monoclinic ZrO2 (space group P21/c), Nb on Zr's site next to interstitial O, charge 0, spin 1/2, about C1 symmetry, nucleus: Zr with 8 O at 2.07 to 2.36 Å, 2.12 Å from the atom with the most spin | DD-PBE0 on HSE06 geometries (remark: this charge is never the stable one; the isotropic part lacks core polarization) | anisotropic component (A∥ − A_iso)/2 of the ⁹¹Zr hyperfine tensor 0.37 MHz
ordered Hf0.5Zr0.5O2 (space group No. 7), F_O–La_Zr center, polar orthorhombic phase, Hf and Zr in alternate (001) planes, charge -1, spin 1/2, on the O site with 1 Hf and 2 Zr at a mean 2.11 Å, about C1 symmetry, nucleus: Zr with 6 O at 2.11 to 2.42 Å and 1 F at 2.17 Å, with the most spin | DD-PBE0 on HSE06 geometries (remark: hardly checked against measurements for such a metal; this charge is never the stable one; the orbital term is left out, and may be large; the isotropic part lacks core polarization) | anisotropic component (A∥ − A_iso)/2 of the ⁹¹Zr hyperfine tensor -12.8 MHz
zircon-type ZrSiO4, N_O–N_O center, charge -1, spin 1/2, about C1 symmetry, nucleus: Zr with 7 O at 2.12 to 2.35 Å and 1 N at 2.19 Å, 4.77 Å from the atom with the most spin | PBEsol on HSE06 geometries (remark: this charge is never the stable one; the isotropic part lacks core polarization) | anisotropic component (A∥ − A_iso)/2 of the ⁹¹Zr hyperfine tensor -2.97 MHz